Simulation summary

AlPtW (space group I$\bar{4}$m2, #119) was studied in r2SCAN+D3(BJ)-ATM, where its density of states within about 0.4 eV of the Fermi level equals 0.443 states/eV per atom.

Al$_{4}$Ni$_{3}$Pt (space group I4/mmm, #139) was studied in LDA, where its density of states within about 0.4 eV of the Fermi level equals 0.430 states/eV per atom.

Hf$_{2}$IrSi$_{2}$ (space group P4/mbm, #127) was studied in r²SCAN, where its density of states within about 0.4 eV of the Fermi level equals 0.325 states/eV per atom.

Within r²SCAN, Rh substituting for Ta in theta-TaN (space group P-6m2) (1 in 18) is found to have a density of states within about 0.4 eV of the Fermi level of 0.086 states/eV per atom.

Ru4Au5 (space group I4/mmm) was studied in TM, where its density of states within about 0.4 eV of the Fermi level equals 1.054 states/eV per atom.

Within BEEF-vdW, AlInLa$_{2}$Zn$_{2}$ (space group Cm, #8) is found to have a density of states within about 0.4 eV of the Fermi level of 0.687 states/eV per atom and an energy of mixing from LaZnAl and LaZnIn in the C2/m structure of 8.871 meV/atom.

A neutral Pd interstitial in CaLaPd5As2 (space group P4/mmm) (36-atom cell) was studied in r2SCAN+SOC, where its density of states within about 0.4 eV of the Fermi level equals 0.354 states/eV per atom.

Within HSE, LiCa2Y3S6 (space group C2/m) is found to have a density of states within about 0.4 eV of the Fermi level of 0.261 states/eV per atom, a shear modulus (Hill average) of 46.37 GPa, a Young's modulus (Hill average) of 113.9 GPa, a highest zone-centre vibration of the computed cell of 299.5 cm⁻¹, an energy of mixing from CaYS2 and LiYS2 in the R-3m structure of -2.755 meV/atom and a Poisson's ratio (Hill average) of 0.228.

A neutral Ta-on-Mo antisite (next to 6 Se) in Ta2Mo2Se5Te3 (space group P3m1) (36-atom cell) was studied in r²SCAN, where its density of states within about 0.4 eV of the Fermi level equals 0.373 states/eV per atom, its spin polarisation near the Fermi level equals -1.54 % and its largest spin moment on one atom equals 0.418 μB.

Within optB88-vdW, a Bi$_{Cu}^{0}$ center in BaBiCu (space group P$\bar{6}$m2, #187) (calculated in a cell of 24 atoms) is found to have a density of states within about 0.4 eV of the Fermi level of 0.229 states/eV per atom.

Within r²SCAN, a B$_{i}^{0}$ center in Ga$_{3}$Sr$_{3}$Zn$_{8}$ (space group C2/m, #12) (calculated in a cell of 28 atoms) is found to have a density of states within about 0.4 eV of the Fermi level of 0.376 states/eV per atom.

Within HSE, Hf4SiN3 (space group P63/mmc) is found to have a density of states within about 0.4 eV of the Fermi level of 0.306 states/eV per atom.

Cr$_{3}$Mo$_{4}$ (space group Cmmm, #65) was studied in OFR2, where its density of states within about 0.4 eV of the Fermi level equals 0.963 states/eV per atom.

Hf5TaAg2 (space group P-4m2) was studied in HSE, where its density of states within about 0.4 eV of the Fermi level equals 0.694 states/eV per atom.

Within SG4, a Pb$_{Ti}$ center (site 3 of 3) in Hf$_{2}$N$_{7}$Ti$_{3}$Zr$_{2}$ (space group R3m, #160) (Pb doping level: 16.7%) is found to have a density of states within about 0.4 eV of the Fermi level of 0.314 states/eV per atom.

A V$_{O}^{0}$ center (next to 2 Ti) in O$_{12}$Sr$_{4}$TaTi$_{3}$ (space group Im$\bar{3}$m, #229) (calculated in a cell of 40 atoms) was studied in HSE, where its density of states within about 0.4 eV of the Fermi level equals 0.192 states/eV per atom.

Within HISS, AgCu$_{4}$Ni$_{8}$Sn$_{3}$ (space group Pmmm, #47) is found to have a density of states within about 0.4 eV of the Fermi level of 0.259 states/eV per atom.

Within LDA, a Se$_{P}$ center (next to 4 B) in B$_{3}$InP$_{4}$ (space group P$\bar{4}$m2, #115) (Se doping level: 12.5%) is found to have a density of states within about 0.4 eV of the Fermi level of 0.203 states/eV per atom.

InNi$_{2}$Sn (space group Pmm2, #25) was studied in r²SCAN, where its density of states within about 0.4 eV of the Fermi level equals 0.481 states/eV per atom.

Within r²SCAN, Ag substituting for Au in Ni2AuSe3 (space group P-3m1) (1 in 6) is found to have a density of states within about 0.4 eV of the Fermi level of 0.330 states/eV per atom.

Within r²SCAN, a Mo$_{Al}$ center in AlPd (space group P2$_{1}$3, #198) (sublattice concentration 1/16) is found to have a density of states within about 0.4 eV of the Fermi level of 0.292 states/eV per atom.

MoS$_{8}$TiV$_{2}$ (space group Pmm2, #25) was studied in vdW-DF-cx, where its density of states within about 0.4 eV of the Fermi level equals 0.520 states/eV per atom, its spin polarisation near the Fermi level equals 15.39 % and its largest spin moment on one atom equals 0.773 μB.

Within optB88-vdW, a V$_{Pt}^{0}$ center in platinum digermanide (space group P$\bar{1}$, #2) (calculated in a cell of 36 atoms) is found to have a density of states within about 0.4 eV of the Fermi level of 0.419 states/eV per atom.

Within r²SCAN, a V$_{Sc}^{0}$ center (next to 8 Pd and 6 Sc) in IrPd$_{3}$Sc$_{4}$ (space group P4/mmm, #123) (calculated in a cell of 32 atoms) is found to have a density of states within about 0.4 eV of the Fermi level of 0.566 states/eV per atom.

Within r²SCAN, RhZn$_{4}$Zr$_{5}$ (space group P4/mmm, #123) is found to have a density of states within about 0.4 eV of the Fermi level of 0.548 states/eV per atom.

Within TM, Se$_{4}$Ti$_{5}$ (space group I4/m, #87) is found to have a density of states within about 0.4 eV of the Fermi level of 0.773 states/eV per atom.

Within HSE, CaMg$_{2}$Pt (space group Pnma, #62) is found to have a density of states within about 0.4 eV of the Fermi level of 0.411 states/eV per atom.

Within v2-sregTM, Ag1 Al1 Mo3 Nb3 (space group #146) is found to have a density of states within about 0.4 eV of the Fermi level of 1.059 states/eV per atom.

A V$_{Zn}^{0}$ center (next to 4 Ir, 1 Sr and 5 Zn) in Ir$_{5}$SrZn$_{7}$ (space group C2, #5) (calculated in a cell of 26 atoms) was studied in r2SCAN+SOC, where its density of states within about 0.4 eV of the Fermi level equals 0.553 states/eV per atom.

ZrTiSe4 (space group P2/m) was studied in vdW-DF-cx, where its density of states within about 0.4 eV of the Fermi level equals 0.262 states/eV per atom.

Within GGA-PBEsol, Sr2BiF2 (space group I4/mmm) is found to have a density of states within about 0.4 eV of the Fermi level of 0.156 states/eV per atom.

A B$_{C}$ center (site 2 of 2) in C$_{3}$Hf$_{8}$N$_{2}$ (space group C2/m, #12) (sublattice concentration 1/6) was studied in HISS, where its density of states within about 0.4 eV of the Fermi level equals 0.313 states/eV per atom.